DFT results

crystal & symmetry & case & method & density of states within about 0.4 eV of the Fermi level [states/eV per atom] \\
\hline
Ti$_{2}$CdC MAX phase & - & - & DFT-HSE06 & 0.416 \\
trigonal Ga6 Sc1 Y2 & #162 & neutral Ga-on-Sc antisite defect, calculated in a cell of 54 atoms & DFT-PBEsol & 0.447 \\